Simulation summary

* alpha-GeTe (space group R3m), (11-20) slab, 10.4 Å slab: PBEsol valence band maximum below the vacuum level 4.7 eV
* HfSiO4 (space group Cmmm), (010) slab, 6.6 Å slab: PBEsol valence band maximum below the vacuum level 7.3 eV
* Pb3GeSSe2Te, sheet: PBE (remark: doubtful) valence band maximum below the vacuum level 4.6 eV
* SnSSe (space group P3m1), sheet, 3 layers: PBE+D3(BJ) (remark: doubtful) valence band maximum below the vacuum level 5.9 eV
* TaNSe (space group P21/c), (010) slab, 5.7 Å slab: PBEsol valence band maximum below the vacuum level 6.0 eV
* ordered Mg0.5Zn0.5O (space group R3m), (11-20) slab, 6.5 Å slab: PBE valence band maximum below the vacuum level 5.6 eV
* BAlAsBi (space group R3m), (11-20) slab, 5.9 Å slab: HSE06@PBE (remark: doubtful: the step to a band edge, which was taken from another method's bands, may not hold here) valence band maximum below the vacuum level 4.7 eV
* epsilon-MoO3, two-dimensional crystal, layer count 2: vdW-DF-cx valence band maximum below the vacuum level 8.4 eV; vs experimental value: MoO3 (Pnma): ionisation energy 9.5 eV
* Mg3ICl5 (space group P31m), two-dimensional crystal, 1 ML: HSE06@PBE valence band maximum below the vacuum level 7.9 eV
* Al2TeSe (space group R3m), sheet, 1 layer: r²SCAN+rVV10 (remark: doubtful) valence band maximum below the vacuum level 5.5 eV
* Ga2AlP3 (space group P3m1), (11-20) slab, 5.8 Å slab: LDA valence band maximum below the vacuum level 5.7 eV
* B3Al2As5 (space group C2), (100) slab, 4.1 Å slab: HSE06@PBE valence band maximum below the vacuum level 4.8 eV
* Ga2AlAs3 (space group I-4m2), (100) slab, 4.1 Å slab: LDA valence band maximum below the vacuum level 5.4 eV
* Pb4SnS3Te2 (space group I4mm), (010) slab, 12.5 Å slab: r²SCAN+rVV10 valence band maximum below the vacuum level 4.0 eV
* ordered In0.5Ga0.25Al0.25As0.75P0.25 (space group Cm), (010) slab, 10.3 Å slab: PBEsol valence band maximum below the vacuum level 5.1 eV
* ordered Rb0.5K0.5Cl (space group P4/mmm), (110) slab, 6.3 Å slab: HSEsol valence band maximum below the vacuum level 7.0 eV
* GaAs, (110) film, about 8 Å thick, with Sb for the outermost As: PBEsol valence band maximum below the vacuum level 4.4 eV
* ordered In0.5Ga0.5S0.5Se0.5 (space group R3m), two-dimensional crystal, layer count 2: PBE+D3(BJ) (remark: doubtful) valence band maximum below the vacuum level 6.2 eV
* ordered InP0.4Sb0.6 (space group Imm2), (100) slab, 8.9 Å slab: LDA valence band maximum below the vacuum level 5.0 eV
* SnGeSSe (space group Pmc21), sheet, 3 layers: PBE (remark: doubtful) valence band maximum below the vacuum level 4.8 eV
* In3PAsSb (space group Imm2), (100) slab, 6.5 Å slab: PBEsol valence band maximum below the vacuum level 4.7 eV
* ordered ZnSe0.5Te0.5 (space group P3m1), (11-20) slab, 10.3 Å slab: SCAN valence band maximum below the vacuum level 5.6 eV
* rock salt MgO, (110) slab, 6.0 Å slab: PBE valence band maximum below the vacuum level 4.4 eV; vs experimental value: MgO (Fm-3m): ionisation energy 6.7 eV (MIES)
* ordered In0.5Al0.5P0.5As0.5 (space group Cc), (010) slab, 4.1 Å slab: HSE06@PBE valence band maximum below the vacuum level 6.0 eV
* PbSn2Se3 (space group P-3m1), (11-20) slab, 4.2 Å slab: HSE06 valence band maximum below the vacuum level 5.1 eV
* HfSiC2 (space group P3m1), (11-20) slab, 6.7 Å slab: LDA valence band maximum below the vacuum level 4.1 eV
* InGa2As3 (space group I-4m2), (100) slab, 10.4 Å slab: r2SCAN valence band maximum below the vacuum level 5.1 eV
* monoclinic InGaO3 (space group C2/m), (100) slab, 6.4 Å slab: PBE valence band maximum below the vacuum level 6.7 eV
* SbInSeTe2 (space group R3m), two-dimensional crystal, layer count 2: LDA (remark: doubtful) valence band maximum below the vacuum level 4.6 eV
* InAlN2 (space group P3m1), (11-20) surface, 9.9 Å film: PBE+D3 valence band maximum below the vacuum level 5.2 eV
* Na2CuInP2, slab model of the (001) surface, approximately 7 Å thick: LDA valence band maximum below the vacuum level 2.6 eV
* InGa2Sb3 (space group Cm), (010) slab, 20.2 Å slab: PBEsol valence band maximum below the vacuum level 4.4 eV